Computed values

clean tungsten (110) surface, tricarbonyl(trimethylenemethane)ruthenium adsorbed on a full inhibitor layer of (dimethylamino)trimethylsilane (bound by SiMe3(NMe2) → SiC5H14N* + ½ H2; 2.0 per nm²), less one molecule per cell,, 1.48 nm² cell by r2SCAN+rVV10 → minimum O(molecule)–W(surface) distance 2.07 Å, minimum C(molecule)–W(surface) distance 2.08 Å, z(Ru, precursor) − z(top heavy atom, undisturbed layer) -2.6 Å, Q_Bader(adsorbate) -2.72 e